First-principles data

Within r2SCAN+rVV10, polar orthorhombic (Pca21) Hf0.5Zr0.5O2 with Ge on 6.25% of the cation sites ((111) growth plane, +1% biaxial strain, disorder represented by a single quasi-random Hf15Zr15Ge2O64 supercell) is found to have an average volume per cation of 33.76 Å³, a mean polar shift of the anions from ideal fluorite positions of 0.229 Å and an in-plane film stress, averaged over the two in-plane directions (tensile > 0) of 2.6 GPa.